Computed values

We ran optB88-vdW//rev-vdW-DF2 on AlH(N(CH$_{3}$)$_{2}$)* decomposition to AlH* and N(CH$_{3}$)$_{2}$* on the aluminum-terminated (10-11) surface of Ni$_{2}$Al$_{3}$ (remark: this method puts whole depositions too far uphill) and found that its energy change of the surface reaction, each species adsorbed on its own is -0.21 eV.
We ran r2SCAN+rVV10 on a C atom (bonded to 2 F and 2 C; one of 4 alike) of intact adsorbed octafluorocyclobutane on clean anatase TiO$_{2}$(101) (surface concentration Γ = 0.86 nm⁻²) and found that its shortest C–F bond is 1.33 Å, its longest C–F bond is 1.34 Å, its d(C–C) is 1.57 Å and its z coordinate relative to the highest non-hydrogen atom of the slab without adsorbate is 2.9 Å.
When a substitutional Cl impurity at the O site in cubic yttrium oxide (Ia-3) (charge -1, spin 1, about C1 symmetry, nucleus: Y with 6 O at 2.23 to 2.36 Å, 5.45 Å from the atom with the most spin) is calculated with HSE06, the Voronoi spin population of the atom is 0.119 electrons, the local s-channel spin population (PAW-sphere projection) is 0.005 electrons, the local p-channel spin population (PAW-sphere projection) is 0.019 electrons, the d-projected spin magnetization within the atom's PAW sphere is 0.055 electrons and the f-orbital spin population in the atom's PAW sphere is 0.004 electrons.
We ran r2SCAN on an O atom (bonded to 2 In and 2 Zn; 3.03 Å from the defect) at an O vacancy holding one H (charge +1; as H on metal; the missing O was bonded to 2 In and 2 Zn; nearest metals Zn at 1.9 Å, Zn at 2.0 Å, In at 2.2 Å, In at 2.4 Å and Ga at 3.3 Å) in amorphous InGaZnO_x (In/Ga/Zn molar ratio 5/1/3) (remark: such values missed their lab check; a learned potential made the glass) and found that its nuclear quadrupole coupling constant C_Q of ¹⁷O is 2.52 MHz and its quadrupolar asymmetry parameter η$_{Q}$ is 0.29.